{"formula": "3R graphite (carbon)", "experiment": "C (diamond, Fd-3m): refractive index 2.417 (average index)", "xc": "MN12-L", "R at 589 nm [%]": 27.22, "refractive index at a wavelength of 589 nm": 2.542, "extinction coefficient k at 589 nm": 1.194, "refractive index at a wavelength of 193 nm": 0.819, "extinction coefficient k at 193 nm": 0.753}
{"formula": "UCo2Si2", "sg": "P4/nmm, #129", "xc": "DFT-r2SCAN", "remark": "doubtful: the cell isn't fully relaxed", "R at 589 nm [%]": 53.87, "refractive index at a wavelength of 589 nm": 3.387, "extinction coefficient k at 589 nm": 3.181, "refractive index at a wavelength of 193 nm": 2.143, "extinction coefficient k at 193 nm": 1.878}
{"formula": "SrPtSn", "sg": "P213, #198", "xc": "DFT-r2SCAN", "R at 589 nm [%]": 52.20, "refractive index at a wavelength of 589 nm": 2.694, "extinction coefficient k at 589 nm": 2.983, "refractive index at a wavelength of 193 nm": 1.257, "extinction coefficient k at 193 nm": 1.481}
{"formula": "NbPt", "sg": "Pm-3m, #221", "xc": "GAM", "R at 589 nm [%]": 49.74, "refractive index at a wavelength of 589 nm": 1.421, "extinction coefficient k at 589 nm": 2.334, "refractive index at a wavelength of 193 nm": 1.188, "extinction coefficient k at 193 nm": 2.286}
{"formula": "In2Al5N6As", "sg": "R3m, #160", "xc": "TASK", "R at 589 nm [%]": 12.22, "refractive index at a wavelength of 589 nm": 2.025, "extinction coefficient k at 589 nm": 0.277, "refractive index at a wavelength of 193 nm": 2.503, "extinction coefficient k at 193 nm": 1.312}
{"formula": "TiVCr2N4", "sg": "Pmmm, #47", "case": "P = 6 GPa", "xc": "DFT-r2SCAN", "R at 589 nm [%]": 40.29, "refractive index at a wavelength of 589 nm": 2.084, "extinction coefficient k at 589 nm": 2.109, "refractive index at a wavelength of 193 nm": 2.217, "extinction coefficient k at 193 nm": 1.755}
{"formula": "CrMo3C2N2", "sg": "P-6m2, #187", "xc": "revTPSS", "R at 589 nm [%]": 59.95, "refractive index at a wavelength of 589 nm": 3.699, "extinction coefficient k at 589 nm": 3.855, "refractive index at a wavelength of 193 nm": 2.316, "extinction coefficient k at 193 nm": 2.437}
{"formula": "Pt2Se3", "sg": "Cmcm, #63", "xc": "TASK", "R at 589 nm [%]": 33.84, "extinction coefficient k at 589 nm": 1.433, "refractive index at a wavelength of 193 nm": 1.828, "extinction coefficient k at 193 nm": 1.786}
{"formula": "α-tungstic oxide", "sg": "P4/ncc, #130", "case": "+1.5% [001] uniaxial strain, lateral dimensions fixed", "xc": "DFT-HSE06", "remark": "doubtful", "R at 589 nm [%]": 20.52, "extinction coefficient k at 589 nm": 0.001}
{"formula": "Hf7Ru", "sg": "I4/mmm, #139", "xc": "DFT-PBEsol", "R at 589 nm [%]": 59.69, "refractive index at a wavelength of 589 nm": 2.784, "extinction coefficient k at 589 nm": 3.648, "refractive index at a wavelength of 193 nm": 1.348, "extinction coefficient k at 193 nm": 2.294}
{"formula": "ordered Ge1.5Si1.5C2", "sg": "Imm2, #44", "case": "applied [010]–[100] shear of +2.25%", "xc": "DFT-PBEsol", "R at 589 nm [%]": 19.05, "refractive index at a wavelength of 589 nm": 2.405, "extinction coefficient k at 589 nm": 0.538, "refractive index at a wavelength of 193 nm": 2.403, "extinction coefficient k at 193 nm": 2.806}
{"formula": "Mn5MoSi2", "sg": "P-4m2", "xc": "DFT-PBEsol", "R at 589 nm [%]": 56.12, "refractive index at a wavelength of 589 nm": 3.840, "extinction coefficient k at 589 nm": 3.402, "refractive index at a wavelength of 193 nm": 1.561, "extinction coefficient k at 193 nm": 2.079}
{"formula": "Nb5Mn4Co", "sg": "P4/mmm", "xc": "DFT-r2SCAN", "R at 589 nm [%]": 61.18, "refractive index at a wavelength of 589 nm": 5.217, "extinction coefficient k at 589 nm": 3.886, "refractive index at a wavelength of 193 nm": 0.816, "extinction coefficient k at 193 nm": 2.857}
{"formula": "V3C", "sg": "Cmcm, #63", "xc": "DFT-PBEsol", "remark": "doubtful: two programs disagree under PBEsol", "R at 589 nm [%]": 51.74, "refractive index at a wavelength of 589 nm": 3.830, "extinction coefficient k at 589 nm": 2.901, "extinction coefficient k at 193 nm": 2.455}
{"formula": "Sr2Pt4Si3", "sg": "I-4m2, #119", "case": "-3% (100) biaxial strain", "xc": "LAK", "remark": "doubtful: the k-mesh, or the interpolation on it, may be too coarse", "R at 589 nm [%]": 47.06, "refractive index at a wavelength of 589 nm": 2.256, "extinction coefficient k at 589 nm": 2.539}
{"formula": "purple plague (AuAl2)", "sg": "Fm-3m", "case": "+4.5% shear strain between [001] and [110]", "xc": "DFT-r2SCAN", "R at 589 nm [%]": 49.52, "refractive index at a wavelength of 589 nm": 0.792, "extinction coefficient k at 589 nm": 1.750, "refractive index at a wavelength of 193 nm": 0.919, "extinction coefficient k at 193 nm": 2.031}
{"formula": "NiAuSn4", "sg": "P4/mmm, #123", "xc": "DFT-PBEsol", "R at 589 nm [%]": 67.03, "refractive index at a wavelength of 589 nm": 2.375, "extinction coefficient k at 589 nm": 4.174, "refractive index at a wavelength of 193 nm": 0.775, "extinction coefficient k at 193 nm": 2.197}
{"formula": "Y4LuP5", "sg": "I4/m, #87", "case": "+3% (001) biaxial strain", "xc": "DFT-PBEsol", "R at 589 nm [%]": 38.10, "refractive index at a wavelength of 589 nm": 3.219, "extinction coefficient k at 589 nm": 1.733, "refractive index at a wavelength of 193 nm": 1.672, "extinction coefficient k at 193 nm": 2.280}
{"formula": "CePtSi", "sg": "I41md, #109", "xc": "DFT-r2SCAN", "R at 589 nm [%]": 55.06, "refractive index at a wavelength of 589 nm": 2.445, "extinction coefficient k at 589 nm": 3.145, "refractive index at a wavelength of 193 nm": 1.541, "extinction coefficient k at 193 nm": 1.931}
{"formula": "Cs2PdCdBr6", "sg": "I4/mmm, #139", "xc": "TASK", "R at 589 nm [%]": 8.957, "refractive index at a wavelength of 589 nm": 1.852, "extinction coefficient k at 589 nm": 0.059, "refractive index at a wavelength of 193 nm": 1.752, "extinction coefficient k at 193 nm": 0.072}
{"formula": "Ba3In2O6", "sg": "I4/mmm", "case": "-0.8% biaxial strain in the (001) plane", "xc": "DFT-HSE06", "remark": "doubtful", "R at 589 nm [%]": 11.63}
{"formula": "TiNi4Al5", "sg": "P4/mmm", "case": "+2% biaxial strain in the (001) plane, other dimensions held", "xc": "TM", "R at 589 nm [%]": 47.63, "refractive index at a wavelength of 589 nm": 2.572, "extinction coefficient k at 589 nm": 2.624, "refractive index at a wavelength of 193 nm": 1.595, "extinction coefficient k at 193 nm": 2.352}
{"formula": "Ag2GeSTe2", "sg": "Cmc21, #36", "case": "uniaxial [100] strain of +1.6%", "xc": "DFT-PBEsol", "R at 589 nm [%]": 30.45, "refractive index at a wavelength of 589 nm": 2.939, "extinction coefficient k at 589 nm": 1.178, "refractive index at a wavelength of 193 nm": 1.550, "extinction coefficient k at 193 nm": 1.969}
{"formula": "NiV2Si2", "sg": "P4/mbm, #127", "xc": "DFT-r2SCAN", "R at 589 nm [%]": 53.05, "refractive index at a wavelength of 589 nm": 3.196, "refractive index at a wavelength of 193 nm": 2.341, "extinction coefficient k at 193 nm": 1.802}